Calculated properties

[r2SCAN+rVV10 with HSE06 band edges] Mg₃CdTe₄ (#215), Li dopant on a Cd site (Li_Cd), an ordered alloy, in the growth that favours it most, with chemical potentials relative to the elements of -1.72 eV for Li and -0.94 eV for Cd (remark: not checked against measurements): formation energy (charge +1, Fermi level at VBM) = 1.27 eV, formation energy (charge -1, Fermi level at VBM) = 1.65 eV, formation energy for EF in the middle of the band gap = 0.27 eV
[r2SCAN with HSE06 band edges] GaAl3P4 (P-43m), interstitial Mg, an ordered alloy, in the growth that favours it most, with chemical potentials relative to the elements of -0.67 eV for Mg (remark: a lower state may be missing; not checked against measurements): formation energy (charge +2, Fermi level at VBM) = -0.45 eV, formation energy (charge +1, Fermi level at VBM) = 1.60 eV, formation energy (charge 0, Fermi level at VBM) = 3.19 eV, formation energy for EF in the middle of the band gap = 1.85 eV
[r2SCAN+rVV10 with HSE06 band edges] Ge4SeS3 (P-1), Br on S's site, an ordered alloy, on the 2i site with 3 Ge neighbours at a mean 2.44 Å, in the growth that favours it most, with chemical potentials relative to the elements of -1.08 eV for Br and -0.6 eV for S (remark: not checked against measurements): formation energy (charge +1, Fermi level at VBM) = 0.27 eV, formation energy (charge -1, Fermi level at VBM) = 3.06 eV, formation energy for EF in the middle of the band gap = 1.07 eV
[r2SCAN with HSE06 band edges] β-Si3N4 (P63/m), P on Si's site, in the growth that favours it most, with chemical potentials relative to the elements of 0 eV for P and -1.6 eV for Si (remark: an unsure finite-size correction; not checked against measurements): formation energy (charge -4, Fermi level at VBM) = 23.01 eV, formation energy (charge -5, Fermi level at VBM) = 28.37 eV